Within HSE06 on r2SCAN geometries, an O atom (bonded to 1 Ga and 2 Zn; 2.52 Å from the defect) at an O vacancy holding two H (charge +2; as one H on metal and a hydroxyl; the missing O was bonded to 2 In and 2 Zn; nearest metals In at 1.9 Å, In at 2.1 Å, Zn at 2.4 Å, Zn at 3.1 Å and Ga at 3.6 Å) in amorphous InGaZnO4 of low density (5.53 g/cm³) (remark: such values missed their lab check; a learned potential made the glass) is found to have a quadrupole coupling C_Q of ¹⁷O of 4.80 MHz.